Ba₂RhO₅ [Pnma, no. 62]; r2SCAN meta-GGA; number of electrons in occupied 5p states per Ba atom: 5.9; normalized first moment of the occupied Ba 5p projected density of states about the VBM: -10.65 eV; number of electrons in occupied 4d states per Rh atom: 6.5; normalized first moment of the occupied Rh 4d projected density of states about the VBM: -4.69 eV; number of electrons in occupied 2p states per O atom: 5.0; normalized first moment of the occupied O 2p projected density of states about the VBM: -2.06 eV
TiNb₂Si₂ [P4/mbm, no. 127]; r2SCAN meta-GGA; number of electrons in occupied 3d states per Ti atom: 2.8; mean energy of the filled titanium 3d states measured from the Fermi level: -1.88 eV; number of electrons in occupied 4d states per Nb atom: 4.5; mean energy of the filled niobium 4d states measured from the Fermi level: -2.66 eV; number of electrons in occupied 3p states per Si atom: 2.8; mean energy of the filled silicon 3p states measured from the Fermi level: -3.98 eV
CsK₂Np₃S₈ [Pc, no. 7]; r2SCAN+rVV10; number of electrons in occupied 5p states per Cs atom: 6.0; normalized first moment of the occupied Cs 5p projected density of states about the VBM: -7.99 eV; number of electrons in occupied 3p states per K atom: 6.0; normalized first moment of the occupied K 3p projected density of states about the VBM: -13.48 eV; number of electrons in occupied 6d states per Np atom: 2.3; number of electrons in occupied 5f states per Np atom: 3.9
Pd5Pt2Cu [Immm]; r2SCAN meta-GGA; number of electrons in occupied 4d states per Pd atom: 9.3; mean energy of the filled palladium 4d states measured from the Fermi level: -2.68 eV; number of electrons in occupied 5d states per Pt atom: 8.9; mean energy of the filled platinum 5d states measured from the Fermi level: -3.19 eV; number of electrons in occupied 3d states per Cu atom: 9.8; mean energy of the filled copper 3d states measured from the Fermi level: -1.74 eV
C₁₆H₂₁ClNRu [P1̄, no. 2]; r2SCAN+rVV10; number of electrons in occupied 2p states per C atom: 2.8; normalized first moment of the occupied C 2p projected density of states about the VBM: -5.94 eV; number of electrons in occupied 3p states per Cl atom: 5.6; normalized first moment of the occupied Cl 3p projected density of states about the VBM: -2.73 eV
Ba₄MnTa₃O₁₂ [Im3̄m, no. 229]; r2SCAN+U; number of electrons in occupied 2p states per O atom: 5.0; mean energy of the filled oxygen 2p states measured from the Fermi level: -5.82 eV
Au₈ZnSn₂ [C2/m, no. 12]; r2SCAN meta-GGA; number of electrons in occupied 5d states per Au atom: 9.7; mean energy of the filled gold 5d states measured from the Fermi level: -4.62 eV; number of electrons in occupied 3d states per Zn atom: 10; mean energy of the filled zinc 3d states measured from the Fermi level: -7.75 eV; number of electrons in occupied 5s states per Sn atom: 1.7; mean energy of the filled tin 5s states measured from the Fermi level: -7.12 eV
LiPr2(CN2)2F3 [C2/c]; r2SCAN meta-GGA; number of electrons in occupied 2p states per F atom: 5.6; normalized first moment of the occupied F 2p projected density of states about the VBM: -4.30 eV
PbHfSi₂O₇ [C2, no. 5]; r2SCAN meta-GGA; number of electrons in occupied 6s states per Pb atom: 1.9; normalized first moment of the occupied Pb 6s projected density of states about the VBM: -4.86 eV; number of electrons in occupied 6p states per Pb atom: 0.8; normalized first moment of the occupied Pb 6p projected density of states about the VBM: -3.68 eV; number of electrons in occupied 5d states per Hf atom: 1.7; normalized first moment of the occupied Hf 5d projected density of states about the VBM: -4.13 eV
NiFeCrO₄ [P2₁, no. 4]; r2SCAN+U; number of electrons in occupied 2p states per O atom: 5.2; normalized first moment of the occupied O 2p projected density of states about the VBM: -3.65 eV
Ba₂BrCl₃ [P4̄m2, no. 115]; r2SCAN+rVV10; number of electrons in occupied 5p states per Ba atom: 6.0; normalized first moment of the occupied Ba 5p projected density of states about the VBM: -10.65 eV; number of electrons in occupied 4p states per Br atom: 5.8; normalized first moment of the occupied Br 4p projected density of states about the VBM: -0.84 eV; number of electrons in occupied 3p states per Cl atom: 5.8; normalized first moment of the occupied Cl 3p projected density of states about the VBM: -1.25 eV
Rb₃Na₂AgF₉ [C2/m, no. 12]; r2SCAN meta-GGA; number of electrons in occupied 4p states per Rb atom: 6.0; mean energy of the filled rubidium 4p states measured from the Fermi level: -7.63 eV; number of electrons in occupied 4d states per Ag atom: 8.7; mean energy of the filled silver 4d states measured from the Fermi level: -4.95 eV; number of electrons in occupied 2p states per F atom: 5.7; mean energy of the filled fluorine 2p states measured from the Fermi level: -2.02 eV